DFT results

[r2SCAN+rVV10] atomic Cl adsorbed on Ru(0001), with a quarter layer of O in hcp hollows (2×2), θ = 0.99 nm⁻²: substrate deformation energy E_def,sub = 0.10 eV, interaction energy between the deformed adsorbate and the deformed surface = -3.69 eV, nonlocal correlation contribution to the adsorption energy (dispersion) = -0.21 eV, ΔZPE_ads = 0.03 eV, highest harmonic vibrational frequency of the adsorbate = 288 1/cm
[r2SCAN] alpha-quartz SiO2 (P3221), Al on Si's site next to interstitial H, charge 0, C1 symmetry: hydrogen–oxygen bond distance in the defect center = 0.980 Å, H···A distance (A = nearest acceptor faced by the defect H, here O) = 2.188 Å, total magnetic moment (spin contribution) = 0 Bohr magnetons
[HSE06-D3(BJ) on r2SCAN+rVV10 geometries] 180°-twisted PtS2 bilayer shifted halfway from AbC AcB to AbC BaC stacking, 1 GPa pressure applied perpendicular to the layers, first letter is the lowest site, anion sites in capitals (remark: not checked against measurements; sensitive to the layer spacing, which this method didn't relax): energy (enthalpy) with respect to AbC AcB stacking = 44.45 meV per unit cell
[ωB97M-V//ωB97X-D3(BJ)] gas-phase electron-impact dissociative ionization IrO2I2 + e⁻ → I⁺ + IrO2I + 2e⁻ (remark: not checked against measurements; includes a large, rough spin-orbit shift): thermochemical threshold at 0 K = 10.74 eV